At the HISS level, a near-interface Si dangling-bond defect backed by one Si and two O in SiO<sub>2</sub> on Si(110) (1.4 Å into the amorphous SiO2 from interface 1, total charge -1, reaction: Si-H → bare Si + H in a nearby bond) (remark: one path at one site in one model; the bonds that change differ from those named; the same calculation in HSE06 missed its lab check) shows an energy of the transition state relative to the neutral passivated site alone and an electron at the conduction edge of Si of 3.82 eV.